Calculated properties

Q: What does LAK on r2SCAN geometries give for a Ga atom (bonded to 4 O at 1.78 to 1.91 Å) in amorphous InGaZnO4 cooled from the melt at 3 K/ps (defect-free quenched configuration #8) (remark: such values missed their lab check; a learned potential made the glass)?
A: The ⁷¹Ga quadrupole coupling constant (C_Q) is -20.3 MHz.